DFT results

stepped Rh(211) with an adsorbed layer of atomic H, 15.5 H atoms/nm² by BEEF-vdW on rescaled rev-vdW-DF2 geometries (remark: the same calculation in rev-vdW-DF2 missed its lab check on pure metals) → average adsorption energy per hydrogen atom relative to ½ H2(g), exothermic adsorption negative -0.26 eV
layer of atomic H on the TiN(100) surface, 9.8 H atoms/nm² by BEEF-vdW on rescaled rev-vdW-DF2 geometries (remark: the same calculation in rev-vdW-DF2 missed its lab check on pure metals; metastable, as a structure with two adatoms bonded lies lower) → average adsorption energy per hydrogen atom relative to ½ H2(g), exothermic adsorption negative 0.46 eV